- monoclinic Sb2AsTeS [C2/m]: r2SCAN+D3(BJ) volume per atom 27.7 Å³ per atom